Simulation summary

Crystal  Symmetry  Case  Functional  Result
Fe3Pd12Au  P4/mmm  197Au Mössbauer spectrum  DFT-r2SCAN  nuclear quadrupole splitting of Au 0.33 mm/s; EFG Vzz (Au) 3.10 ×10²¹ V/m²; EFG asymmetry parameter η at the Au site 0.00
Ra₃Ir₂H₁₂  P3̄m1  193Ir Mössbauer spectrum  DFT-r2SCAN  nuclear quadrupole splitting of Ir -0.25 mm/s; EFG Vzz (Ir) -1.61 ×10²¹ V/m²; EFG asymmetry parameter η at the Ir site 0.00
Pd₃Au₂Ga₈  Cmmm  197Au Mössbauer spectrum  DFT-r2SCAN  nuclear quadrupole splitting of Au 0.64 mm/s; EFG Vzz (Au) 6.05 ×10²¹ V/m²; EFG asymmetry parameter η at the Au site 0.08
AuSn6Se3S2  C2/m  197Au Mössbauer spectrum  r²SCAN+rVV10  nuclear quadrupole splitting of Au 0.35 mm/s; EFG Vzz (Au) 3.30 ×10²¹ V/m²; EFG asymmetry parameter η at the Au site 0.14
Sn₃IrS₈  R3̄m  193Ir Mössbauer spectrum  r²SCAN+rVV10  nuclear quadrupole splitting of Ir 0.99 mm/s; EFG Vzz (Ir) 6.43 ×10²¹ V/m²; EFG asymmetry parameter η at the Ir site 0.00
Ti5IrGa2  I4/mmm  193Ir Mössbauer spectrum  DFT-r2SCAN  nuclear quadrupole splitting of Ir 3.82 mm/s; EFG Vzz (Ir) 24.8 ×10²¹ V/m²; EFG asymmetry parameter η at the Ir site 0.00
RuRh₂IrGa₄  R3̄m  193Ir Mössbauer spectrum  DFT-r2SCAN  nuclear quadrupole splitting of Ir 0.40 mm/s; EFG Vzz (Ir) 2.62 ×10²¹ V/m²; EFG asymmetry parameter η at the Ir site 0.00
YbIrSb  Pnma  193Ir Mössbauer spectrum  DFT-r2SCAN  nuclear quadrupole splitting of Ir 2.68 mm/s; EFG Vzz (Ir) 17.3 ×10²¹ V/m²; EFG asymmetry parameter η at the Ir site 0.13
Sr₂AuGe₂Si  Fmmm  197Au Mössbauer spectrum  DFT-r2SCAN  nuclear quadrupole splitting of Au 3.47 mm/s; EFG Vzz (Au) 32.3 ×10²¹ V/m²; EFG asymmetry parameter η at the Au site 0.28
Y3AgAu2  P4/mmm  197Au Mössbauer spectrum  DFT-r2SCAN  nuclear quadrupole splitting of Au -0.20 mm/s; EFG Vzz (Au) -1.87 ×10²¹ V/m²; EFG asymmetry parameter η at the Au site 0.00
Pd₆AuZn  P4/mmm  197Au Mössbauer spectrum  DFT-r2SCAN  nuclear quadrupole splitting of Au 0.07 mm/s; EFG Vzz (Au) 0.68 ×10²¹ V/m²; EFG asymmetry parameter η at the Au site 0.00
BiAuTe₂  R3̄m  197Au Mössbauer spectrum  r²SCAN+rVV10  nuclear quadrupole splitting of Au -4.15 mm/s; EFG Vzz (Au) -39.1 ×10²¹ V/m²; EFG asymmetry parameter η at the Au site 0.00
Ru₂Ir  C2/m  193Ir Mössbauer spectrum  DFT-r2SCAN  nuclear quadrupole splitting of Ir -0.19 mm/s; EFG Vzz (Ir) -1.22 ×10²¹ V/m²; EFG asymmetry parameter η at the Ir site 0.13
ScRhIrGa  Pmmm  193Ir Mössbauer spectrum  DFT-r2SCAN  nuclear quadrupole splitting of Ir 2.74 mm/s; EFG Vzz (Ir) 16.2 ×10²¹ V/m²; EFG asymmetry parameter η at the Ir site 0.79
double perovskite Eu₂MgIrO₆  -  193Ir Mössbauer spectrum  DFT-r2SCAN  nuclear quadrupole splitting of Ir 1.37 mm/s; EFG Vzz (Ir) 8.01 ×10²¹ V/m²; EFG asymmetry parameter η at the Ir site 0.84
Pd₇Au₂  P3̄1m  197Au Mössbauer spectrum  DFT-r2SCAN  nuclear quadrupole splitting of Au 0.15 mm/s; EFG Vzz (Au) 1.38 ×10²¹ V/m²; EFG asymmetry parameter η at the Au site 0.00
Zr₃AuZn₂  P4/mmm  197Au Mössbauer spectrum  DFT-r2SCAN  nuclear quadrupole splitting of Au -1.72 mm/s; EFG Vzz (Au) -16.2 ×10²¹ V/m²; EFG asymmetry parameter η at the Au site 0.00
NaAuIn₂  Cmcm  197Au Mössbauer spectrum  DFT-r2SCAN  nuclear quadrupole splitting of Au 1.65 mm/s; EFG Vzz (Au) 15.6 ×10²¹ V/m²; EFG asymmetry parameter η at the Au site 0.01
Pt₄Au  R3̄m  197Au Mössbauer spectrum  DFT-r2SCAN  nuclear quadrupole splitting of Au -0.12 mm/s; EFG Vzz (Au) -1.09 ×10²¹ V/m²; EFG asymmetry parameter η at the Au site 0.00
CaIrGe  P2₁/c  193Ir Mössbauer spectrum  DFT-r2SCAN  nuclear quadrupole splitting of Ir 3.10 mm/s; EFG Vzz (Ir) 18.0 ×10²¹ V/m²; EFG asymmetry parameter η at the Ir site 0.87
Ca₂IrB₁₀  Pbam  193Ir Mössbauer spectrum  DFT-r2SCAN  nuclear quadrupole splitting of Ir -4.90 mm/s; EFG Vzz (Ir) -28.4 ×10²¹ V/m²; EFG asymmetry parameter η at the Ir site 0.86
Na₅AuO₂Se  P4/mmm  197Au Mössbauer spectrum  DFT-r2SCAN  nuclear quadrupole splitting of Au -5.69 mm/s; EFG Vzz (Au) -53.7 ×10²¹ V/m²; EFG asymmetry parameter η at the Au site 0.00
Tb₃Ir₄Ge₁₃  Pm3̄n  193Ir Mössbauer spectrum  DFT-r2SCAN  nuclear quadrupole splitting of Ir 0.96 mm/s; EFG Vzz (Ir) 6.25 ×10²¹ V/m²; EFG asymmetry parameter η at the Ir site 0.00
W₂RhIr  Pmm2  193Ir Mössbauer spectrum  DFT-r2SCAN  nuclear quadrupole splitting of Ir -0.93 mm/s; EFG Vzz (Ir) -6.00 ×10²¹ V/m²; EFG asymmetry parameter η at the Ir site 0.24
CaIr₃B₂  P6/mmm  193Ir Mössbauer spectrum  DFT-r2SCAN  nuclear quadrupole splitting of Ir 1.11 mm/s; EFG Vzz (Ir) 7.02 ×10²¹ V/m²; EFG asymmetry parameter η at the Ir site 0.39
IrIn₄S₂  C2/m  193Ir Mössbauer spectrum  r²SCAN+rVV10  nuclear quadrupole splitting of Ir -4.43 mm/s; EFG Vzz (Ir) -28.6 ×10²¹ V/m²; EFG asymmetry parameter η at the Ir site 0.18
NdAuSn  P6₃/mmc  197Au Mössbauer spectrum  DFT-r2SCAN  nuclear quadrupole splitting of Au 3.32 mm/s; EFG Vzz (Au) 31.3 ×10²¹ V/m²; EFG asymmetry parameter η at the Au site 0.00
Cu₂AuZn  P4/mmm  197Au Mössbauer spectrum  DFT-r2SCAN  nuclear quadrupole splitting of Au -0.72 mm/s; EFG Vzz (Au) -6.76 ×10²¹ V/m²; EFG asymmetry parameter η at the Au site 0.00
Nb4AuC2As  P-6m2  197Au Mössbauer spectrum  DFT-r2SCAN  nuclear quadrupole splitting of Au -3.47 mm/s; EFG Vzz (Au) -32.7 ×10²¹ V/m²; EFG asymmetry parameter η at the Au site 0.00
K₂NaIrF₆  I4/m  193Ir Mössbauer spectrum  DFT-r2SCAN  nuclear quadrupole splitting of Ir 0.14 mm/s; EFG Vzz (Ir) 0.90 ×10²¹ V/m²; EFG asymmetry parameter η at the Ir site 0.00
CaPtAu2  P4/mmm  197Au Mössbauer spectrum  DFT-r2SCAN  nuclear quadrupole splitting of Au 2.04 mm/s; EFG Vzz (Au) 17.1 ×10²¹ V/m²; EFG asymmetry parameter η at the Au site 0.88
Mg₆AuIn₃  P2₁/m  197Au Mössbauer spectrum  DFT-r2SCAN  nuclear quadrupole splitting of Au 0.74 mm/s; EFG Vzz (Au) 6.87 ×10²¹ V/m²; EFG asymmetry parameter η at the Au site 0.29